Relaxed structures from a DFT study of these cases:
- a Ga dangling bond (backed by three N) with Ge in place of the Ga near the interface of SiO2 on the polar faces of Al0.25Ga0.75N
- a Ga dangling bond (backed by three N) near the interface of SiO2 on the polar faces of Al0.25Ga0.75N

They can include metastable forms and reference structures, such as a clean host or a free molecule. Learned potentials proposed many of the starting structures, and made any amorphous part.

A periodic cell (Al20Ga58GeH5N75O73Si33, charge -1, net moment 1 μB), relaxed in HSE06:
265
Lattice="11.4786 0 0 -0.4415 11.4701 0 0.8757 -0.6175 24.9292" pbc="T T T"
N 2.272 8.838 0.429
N 8.464 7.183 0.488
N 4.589 11.057 0.572
N 9.367 4.157 0.665
N 6.211 4.891 0.726
N 3.266 5.715 0.696
N 0.129 6.444 0.682
N 5.396 7.927 0.67
N 1 3.391 0.829
N 10.723 9.56 0.826
N 7.747 10.316 0.828
N 1.843 0.41 0.852
N 10.336 1.137 0.916
N 7.188 1.902 0.851
N 4.099 2.693 0.938
Ga 7.996 5.406 1.24
Ga 1.89 7.028 1.246
Ga 10.264 7.71 1.222
Ga 4.063 9.292 1.201
Ga 6.757 0.083 1.336
Ga 3.709 0.845 1.296
Ga 11.12 4.697 1.318
Ga 7.185 8.51 1.299
Al 1.019 10.06 1.265
Al 0.557 1.654 1.443
Ga 8.973 2.394 1.391
Ga 2.753 3.973 1.406
Al 4.988 6.169 1.36
Al 9.452 10.853 1.413
Ga 5.873 3.169 1.484
N 7.992 5.444 3.221
N 1.933 7.006 3.227
N 10.233 7.713 3.191
N 7.116 8.48 3.237
N 4.066 9.22 3.193
N 1.061 9.976 3.177
N 6.73 0.087 3.277
N 3.685 0.851 3.26
N 0.586 1.644 3.3
N 8.928 2.405 3.326
N 2.767 3.996 3.332
N 11.128 4.687 3.257
N 4.967 6.212 3.256
N 9.4 10.791 3.281
N 5.867 3.204 3.389
Al 5.379 7.981 3.85
Ga 10.737 9.496 3.835
Ga 1.909 0.324 3.855
Ga 10.279 1.122 3.898
Ga 4.08 2.653 3.926
Ga 0.992 3.439 3.925
Ga 9.351 4.207 3.907
Al 6.277 4.969 3.91
Al 3.222 5.743 3.892
Ga 0.126 6.475 3.855
Ga 8.469 7.216 3.873
Al 2.343 8.75 3.858
Ga 7.613 10.272 3.892
Ga 4.529 11.015 3.896
Ga 7.163 1.871 3.953
N 1.886 0.332 5.792
N 10.262 1.111 5.822
N 0.952 3.446 5.847
N 9.396 4.211 5.846
N 6.274 4.961 5.799
N 3.187 5.744 5.787
N 0.141 6.442 5.819
N 8.468 7.234 5.815
N 5.363 8.015 5.753
N 2.356 8.725 5.775
N 10.715 9.502 5.775
N 7.563 10.302 5.838
N 4.543 10.998 5.848
N 7.135 1.834 5.881
N 4.064 2.643 5.853
Ga 0.559 1.625 6.428
Ga 8.927 2.394 6.433
Al 11.138 4.688 6.439
Al 1.884 6.968 6.402
Ga 10.249 7.725 6.421
Al 4.091 9.247 6.429
Ga 1.002 10.015 6.41
Ga 9.368 10.78 6.404
Al 6.703 0.079 6.462
Ga 3.652 0.838 6.456
Ga 5.835 3.178 6.49
Ga 2.739 3.947 6.452
Ga 8.028 5.452 6.5
Ga 4.96 6.236 6.493
Ga 7.123 8.498 6.471
N 6.683 0.097 8.345
N 8.919 2.384 8.342
N 11.137 4.656 8.319
N 1.883 6.94 8.297
N 4.119 9.22 8.331
N 9.356 10.77 8.328
N 3.61 0.877 8.388
N 0.579 1.587 8.353
N 5.798 3.212 8.439
N 2.771 3.901 8.38
N 7.981 5.424 8.443
N 10.21 7.736 8.355
N 7.08 8.468 8.425
N 0.991 10.06 8.361
N 5.007 6.228 8.475
Al 1.881 0.363 8.948
Ga 10.25 1.099 8.931
Ga 0.073 6.453 8.916
Ga 2.331 8.74 8.88
Ga 7.15 1.891 9
Al 4.051 2.645 8.992
Ga 1.001 3.382 9.027
Ga 9.368 4.154 9.007
Ga 10.669 9.514 8.977
Ga 7.575 10.279 8.97
Ga 4.479 11.038 9.043
Al 6.268 4.938 9.131
Ga 3.227 5.659 9.051
Ga 8.45 7.218 9.079
Al 5.366 7.995 9.125
N 1.819 0.34 10.818
N 10.228 1.112 10.829
N 4.016 2.678 10.828
N 11.587 6.48 10.832
N 2.277 8.698 10.827
N 7.213 1.893 10.926
N 9.397 4.096 10.921
N 7.604 10.288 10.88
N 0.982 3.297 10.97
N 3.153 5.707 11.025
N 8.473 7.219 11.014
N 10.668 9.533 10.959
N 4.444 10.993 10.992
N 6.283 4.93 11.084
N 5.304 8.05 11.085
Al 1.827 6.948 11.19
Ga 0.99 10.038 11.245
Ga 6.68 0.11 11.499
Al 0.494 1.511 11.48
Al 8.963 2.353 11.525
Ga 11.175 4.658 11.499
Ga 9.338 10.832 11.478
Ga 5.785 3.075 11.557
Ga 7.158 8.533 11.642
Ga 3.604 0.914 11.706
Ga 8.126 5.395 11.677
Ga 10.258 7.717 11.692
Al 3.91 9.286 11.673
Ga 4.933 6.214 11.786
Ge 2.737 3.789 11.928
O 11.682 0.939 13.099
O 5.396 2.213 13.132
O 9.291 2.143 13.218
O 11.407 5.167 13.225
H 10.5 7.864 13.203
O 3.002 9.272 13.214
O 6.891 -0.119 13.26
O 8.733 5.303 13.388
O 7.532 8.903 13.402
O 5 6.215 13.625
O 9.061 11.049 13.661
Si 10.29 1.086 13.897
Si 7.492 10.395 13.986
Si 10.128 5.256 14.187
Si 5.385 2.386 14.716
Si 3.179 9.224 14.829
O 6.469 3.579 14.982
Si 4.314 6.327 15.076
O 4.347 10.288 15.072
O 3.861 2.713 15.175
O 10.266 4.011 15.212
O 3.118 5.216 15.185
O 10.176 6.553 15.2
O 3.585 7.744 15.26
O 10.687 1.464 15.421
O 6.987 10.472 15.529
O 5.85 1.141 15.636
O 1.272 3.218 15.644
Si 2.8 3.751 15.792
O 1.881 9.534 15.782
Si 5.494 11.029 15.906
Si 11.182 2.934 15.956
O 7.935 5.532 16.073
Si 7.296 4.033 16.271
O 5.313 6.286 16.388
Si 9.09 6.661 16.372
O 8.71 8.244 16.583
O 10.943 9.692 16.705
O 8.34 2.922 16.801
Si 1.013 9.413 17.146
O 3.081 3.856 17.366
Si 9.508 9.394 17.412
O 5.143 10.665 17.436
O 10.818 3.006 17.55
O 6.217 4.133 17.485
O 8.609 10.715 17.722
Si 5.783 5.652 17.817
O 9.654 6.229 17.83
O 1.11 7.974 17.942
Si 9.29 2.92 18.118
O 1.507 10.562 18.206
O 7.089 6.25 18.629
Si 3.221 4.642 18.742
O 4.516 5.62 18.81
O 9.925 8.901 18.903
Si 5.509 -0.384 18.981
O 9.112 1.565 18.963
O 1.932 5.592 18.955
Si 8.619 5.759 18.986
Si 8.571 0.055 19.065
O 4.558 0.924 19.145
O 8.831 4.15 19.087
O 7.002 0.072 19.348
Si 1.476 7.104 19.28
Si 1.755 -0.355 19.724
O 3.418 3.449 19.799
O 4.566 9.777 19.826
O 2.143 1.199 19.928
O 2.716 7.86 19.986
Si 3.619 1.879 20.07
Si 10.047 9.83 20.226
O 11.271 10.869 20.167
O 11.716 6.893 20.334
O 9.064 6.46 20.366
O 8.749 10.762 20.357
Si 3.356 9.151 20.712
O 2.23 10.305 20.777
Si 10.326 7.127 21.118
O 10.192 8.719 21.369
O 4.33 1.92 21.516
O 5.767 -0.241 22.102
O 3.659 8.693 22.25
Si 5.224 1.172 22.604
O 10.183 6.486 22.639
O 5.346 4.209 23.206
O 1.571 7.308 23.219
O 6.157 8.636 23.151
O 11.479 4.254 23.278
O 2.746 4.714 23.32
O 10.174 1.919 23.365
O 6.415 1.95 23.382
O 8.767 4.108 23.359
O 7.409 6.265 23.384
O 1.521 0.876 23.491
O 4.677 6.616 23.524
O 8.73 8.338 23.539
Si 2.693 8.389 23.537
Ga 5.997 10.369 23.525
O 8.18 -0.561 23.566
O 10.311 10.357 23.633
O 4.098 0.659 23.731
Ga 7.005 3.728 23.712
Ga 1.176 5.572 23.66
Si 8.963 6.758 23.679
O 1.983 9.864 23.655
Si 10.19 3.462 23.78
Si 4.194 5.085 23.825
Si 6.15 7.234 23.825
Ga 11.255 0.6 23.869
Si 2.689 -0.056 24.025
Si 8.839 9.858 23.994
H 1.902 2.752 24.735
H 11.545 9.041 24.736
H 8.023 1.255 24.758
H 5.074 2.115 24.856

A periodic cell (Al20Ga58GeH5N75O73Si33, charge -2), relaxed in HSE06:
265
Lattice="11.4786 0 0 -0.4415 11.4701 0 0.8757 -0.6175 24.9292" pbc="T T T"
N 2.266 8.842 0.42
N 8.459 7.188 0.487
N 4.584 11.058 0.565
N 9.361 4.16 0.654
N 6.206 4.893 0.717
N 3.262 5.717 0.686
N 0.123 6.447 0.672
N 5.392 7.929 0.664
N 1.836 0.411 0.842
N 7.181 1.904 0.843
N 0.994 3.393 0.819
N 10.717 9.563 0.817
N 7.74 10.32 0.818
N 10.33 1.14 0.907
N 4.092 2.695 0.928
Ga 7.99 5.409 1.241
Ga 1.884 7.029 1.244
Ga 10.259 7.713 1.222
Ga 4.058 9.294 1.201
Ga 6.751 0.086 1.337
Ga 3.702 0.847 1.294
Ga 11.114 4.699 1.315
Ga 7.179 8.514 1.302
Al 1.012 10.062 1.265
Al 0.551 1.656 1.44
Ga 8.965 2.397 1.387
Ga 2.747 3.974 1.402
Al 4.982 6.17 1.358
Al 9.445 10.856 1.409
Ga 5.867 3.17 1.481
N 11.119 4.69 3.248
N 7.983 5.445 3.214
N 4.96 6.213 3.248
N 1.926 7.006 3.216
N 10.225 7.714 3.184
N 7.108 8.482 3.233
N 4.059 9.22 3.184
N 1.054 9.977 3.169
N 6.722 0.088 3.271
N 3.678 0.852 3.25
N 0.579 1.645 3.292
N 8.919 2.408 3.317
N 2.76 3.998 3.322
N 9.391 10.792 3.272
N 5.859 3.205 3.381
Ga 10.727 9.498 3.836
Ga 1.903 0.326 3.856
Ga 10.27 1.124 3.897
Ga 4.072 2.654 3.929
Ga 0.984 3.442 3.923
Ga 9.344 4.208 3.909
Al 6.268 4.97 3.913
Al 3.214 5.743 3.893
Ga 0.118 6.476 3.857
Ga 8.461 7.216 3.876
Al 5.371 7.982 3.853
Al 2.336 8.75 3.856
Ga 7.604 10.274 3.896
Ga 4.52 11.017 3.9
Ga 7.155 1.873 3.956
N 5.354 8.015 5.749
N 1.878 0.332 5.782
N 10.249 1.111 5.812
N 4.054 2.643 5.845
N 0.943 3.45 5.836
N 9.387 4.211 5.84
N 6.265 4.96 5.795
N 3.178 5.743 5.78
N 0.133 6.442 5.812
N 8.459 7.233 5.811
N 2.348 8.722 5.761
N 10.702 9.501 5.766
N 7.552 10.303 5.833
N 4.532 10.998 5.84
N 7.125 1.834 5.875
Ga 0.549 1.627 6.423
Ga 8.916 2.394 6.438
Al 11.129 4.688 6.444
Al 1.878 6.968 6.406
Ga 10.241 7.724 6.425
Al 4.081 9.247 6.436
Ga 0.995 10.012 6.406
Ga 9.358 10.782 6.409
Al 6.689 0.079 6.469
Ga 3.643 0.839 6.472
Ga 5.822 3.176 6.502
Ga 2.731 3.947 6.461
Ga 8.017 5.45 6.506
Ga 4.949 6.235 6.502
Ga 7.112 8.498 6.477
N 6.668 0.096 8.34
N 0.561 1.594 8.33
N 8.908 2.385 8.34
N 11.124 4.658 8.318
N 1.874 6.937 8.292
N 4.106 9.214 8.325
N 0.98 10.05 8.338
N 9.343 10.771 8.326
N 3.597 0.879 8.39
N 5.788 3.209 8.437
N 2.757 3.902 8.377
N 7.972 5.422 8.443
N 10.2 7.732 8.352
N 7.071 8.466 8.422
N 4.998 6.224 8.47
Ga 10.243 1.102 8.937
Ga 0.07 6.453 8.923
Ga 2.32 8.739 8.885
Al 1.862 0.364 8.951
Ga 7.137 1.885 9.003
Al 4.033 2.644 9.034
Ga 0.992 3.377 9.03
Ga 9.358 4.153 9.019
Ga 10.661 9.514 8.973
Ga 7.557 10.283 8.977
Al 6.255 4.934 9.141
Ga 3.218 5.654 9.073
Ga 8.44 7.216 9.085
Al 5.354 7.993 9.129
Ga 4.455 11.041 9.088
N 1.709 0.324 10.762
N 10.192 1.12 10.832
N 4.015 2.763 10.839
N 11.585 6.479 10.837
N 2.259 8.709 10.83
N 7.197 1.887 10.921
N 9.388 4.097 10.932
N 10.643 9.512 10.948
N 7.599 10.285 10.883
N 0.964 3.29 10.963
N 3.151 5.738 11.033
N 8.469 7.216 11.017
N 4.465 10.941 10.996
N 6.293 4.941 11.086
N 5.31 8.025 11.078
Al 1.822 6.962 11.212
Ga 0.965 10.053 11.213
Ga 6.646 0.102 11.498
Al 0.479 1.5 11.469
Al 8.935 2.351 11.534
Ga 5.764 3.078 11.539
Ga 11.18 4.651 11.5
Ga 9.332 10.83 11.454
Ga 7.149 8.532 11.638
Ga 8.12 5.397 11.685
Ga 10.25 7.714 11.688
Al 3.92 9.27 11.663
Ga 4.93 6.206 11.79
Ge 2.753 3.748 11.927
Ga 3.522 0.854 12.171
O 11.653 0.953 13.096
O 9.261 2.148 13.234
O 5.496 2.283 13.162
O 11.401 5.165 13.229
H 10.495 7.855 13.2
O 3.081 9.111 13.235
O 6.891 -0.107 13.265
O 8.727 5.316 13.406
O 7.521 8.906 13.403
O 5.008 6.224 13.643
O 9.053 11.051 13.689
Si 10.27 1.092 13.898
Si 7.487 10.399 13.982
Si 10.127 5.261 14.191
Si 5.418 2.417 14.734
Si 3.221 9.187 14.842
O 6.484 3.61 15.05
Si 4.356 6.325 15.104
O 4.314 10.333 15.075
O 3.891 2.745 15.184
O 10.273 4.023 15.231
O 3.125 5.249 15.215
O 10.19 6.556 15.214
O 10.69 1.475 15.422
O 3.697 7.763 15.386
O 6.974 10.464 15.529
O 1.289 3.232 15.648
O 5.867 1.16 15.654
Si 2.816 3.769 15.79
O 1.888 9.48 15.767
Si 5.489 11.044 15.896
Si 11.198 2.938 15.952
O 7.971 5.521 16.133
Si 7.328 4.025 16.329
O 5.367 6.221 16.41
Si 9.118 6.661 16.394
O 8.72 8.241 16.599
O 10.958 9.683 16.71
O 8.374 2.903 16.831
Si 1.03 9.394 17.133
O 3.099 3.859 17.37
Si 9.522 9.393 17.415
O 5.15 10.667 17.432
O 10.855 3.001 17.557
O 6.276 4.111 17.571
O 8.632 10.721 17.727
Si 5.819 5.632 17.856
O 9.691 6.248 17.858
O 1.115 7.965 17.952
Si 9.335 2.914 18.137
O 1.531 10.549 18.189
Si 3.24 4.642 18.744
O 7.118 6.25 18.669
O 4.538 5.616 18.834
O 9.933 8.897 18.908
Si 5.528 -0.382 18.973
O 9.151 1.563 18.991
O 1.952 5.59 18.965
Si 8.655 5.761 19.005
Si 8.594 0.057 19.071
O 4.58 0.927 19.146
O 8.883 4.153 19.103
O 7.023 0.075 19.344
Si 1.494 7.102 19.286
Si 1.771 -0.36 19.701
O 3.428 3.448 19.802
O 4.585 9.782 19.827
O 2.156 1.195 19.903
O 2.737 7.861 19.984
Si 3.629 1.877 20.062
O 11.285 10.871 20.146
Si 10.065 9.829 20.226
O 9.093 6.459 20.39
O 11.744 6.889 20.352
O 8.763 10.755 20.365
Si 3.372 9.156 20.708
O 2.242 10.307 20.764
Si 10.355 7.131 21.134
O 10.227 8.725 21.373
O 4.326 1.914 21.514
O 5.765 -0.244 22.101
O 3.664 8.7 22.25
Si 5.222 1.169 22.601
O 10.203 6.497 22.658
O 6.16 8.636 23.144
O 5.342 4.209 23.198
O 1.574 7.309 23.207
O 8.763 4.105 23.343
O 11.478 4.253 23.267
O 2.744 4.721 23.309
O 10.175 1.922 23.352
O 6.413 1.951 23.373
O 7.415 6.27 23.38
O 1.518 0.877 23.479
O 4.681 6.616 23.514
O 8.732 8.345 23.525
Si 2.691 8.394 23.532
Ga 5.992 10.367 23.527
O 8.175 -0.557 23.554
O 1.977 9.868 23.64
O 10.305 10.364 23.62
O 4.094 0.659 23.725
Ga 7.002 3.729 23.709
Ga 1.172 5.575 23.655
Si 8.966 6.768 23.681
Si 10.186 3.464 23.772
Si 4.192 5.087 23.819
Si 6.151 7.235 23.821
Ga 11.252 0.605 23.866
Si 2.684 -0.055 24.019
Si 8.834 9.864 23.987
H 8.015 1.255 24.749
H 1.895 2.754 24.726
H 11.54 9.041 24.727
H 5.067 2.118 24.847
